First-principles data

A surface Si atom (bonded to 3 Si, and to N of the adsorbate; level with the adsorbate-free surface's top heavy atom) beside the adsorbed product of the step Si-H* + HfCp(NMe2)3 → Si-NMe2* + HfH(C5H5)(NMe2)2 on (2×1)-reconstructed Si(100) surface with each dimer atom capped by one H (surface concentration Γ = 0.85 nm⁻²) was studied in r2SCAN+rVV10 (remark: the product may have lower forms), where its smallest bond length d(Si–Si) equals 2.36 angstrom, its max. Si-Si bond distance equals 2.41 angstrom and its silicon–nitrogen bond distance to the adsorbate equals 1.73 angstrom.